Simulation summary

Q: What does GGA-PBEsol give for La$_2$Cu$_3$Si(10-10) surface in P6$_3$/mmc, #194 (film thickness 14.3 Å)?
A: The electronic DOS in a window of about ±0.2 eV centered on the Fermi energy is 0.605 states/eV per atom.

Task: estimate the HSE06 result for SrPdNiGa$_5$(1 0 0) surface in Imm2, #44 (film thickness 10.0 Å).
Answer: electronic DOS in a window of about ±0.2 eV centered on the Fermi energy 0.371 states/eV per atom

Task: estimate the MS-PBEl result for a (10-10) slab of La$_3$In$_2$Ge (ca. 9 Å thick, in the ordered crystal's own setting, outermost In sites occupied by Ga).
Answer: electronic DOS in a window of about ±0.2 eV centered on the Fermi energy 0.677 states/eV per atom

Task: estimate the LDA result for TaV$_2$Ru(1 1 0) surface in F-43m, #216 (film thickness 4.3 Å) (remark: doubtful).
Answer: electronic DOS in a window of about ±0.2 eV centered on the Fermi energy 1.064 states/eV per atom